| Compound | Case | Method | Remark | Mean E_seg per solute atom (vs. most stable site in bulk RuAl, negative = bound) [eV] |
|---|---|---|---|---|
| solute N at the asymmetric Σ75 (3 -4 0)/(2 -11 10) interface between two CsCl-type RuAl grains misoriented by 52.2° | lowest-energy configuration found, 3.0 solute atoms/nm² | GGA-PBEsol | not checked against measurements; the solute changed the boundary's structure; a lower structure may exist | -0.81 |